Calculated properties

Calculations on Pd1 Pt1 (space group P6̄m2) with HSE06 yield an electronic density of states near the Fermi level (within about 0.2 eV) of 1.040 states/eV per atom.